Simulation summary

Ba4PdTaO8(010) surface (#65), terminated by 2 O, with 2 Ba beneath / DFT-r2SCAN / out-of-plane displacement of outer oxygen atoms (positive away from the slab centre): -0.01 Å
AlCrF6(01-12) surface (#148), F-terminated, with 2 F beneath / r²SCAN+U / out-of-plane displacement of outer fluorine atoms (positive away from the slab centre): 0.03 Å